First-principles data

RPBE on rescaled r2SCAN geometries run on IrSi (Pnma), interstitial I, I takes a site of Si and pushes that atom out, under 1 bar of I2, if no compound forms (remark: not checked against measurements; the lowest interstitial has a host atom off its site, which may take a high barrier to reach; the small cell strains the interstitial, raising its energy) finished: log10 of the solubility in I atoms per host atom (100 °C) = -85.0, log10 of the solubility in I atoms per host atom (400 °C) = -49.2, log10 of the solubility in I atoms per host atom (800 °C) = -32.6
RPBE on rescaled r2SCAN geometries run on Al (Fm-3m), bound vacancy–iodine pair, vacancies in thermal equilibrium, I2 partial pressure of 1 bar, neglecting compound formation (remark: not checked against measurements) finished: log10 of the solubility in I atoms per host atom (100 °C) = -46.8, log10 of the solubility in I atoms per host atom (400 °C) = -27.9, log10 of the solubility in I atoms per host atom (800 °C) = -19.1
r2SCAN+rVV10 on rescaled r2SCAN geometries run on molybdenum (Im-3m, no. 229), vacancy-trapped iodine, exposed to HI and H2 at 1 bar each, equilibrium vacancy population, compound formation suppressed (remark: not checked against measurements) finished: log10 of the solubility in I atoms per host atom (100 °C) = -51.5, log10 of the solubility in I atoms per host atom (400 °C) = -30.9, log10 of the solubility in I atoms per host atom (800 °C) = -21.3